1. Fe2Co2Au3 (I4mm): EAM (force field) (remark: doubtful: it relaxed to a cell whose proportions differ from the given one's by over 8%; without LO-TO splitting) ω_max(Γ) 257 1/cm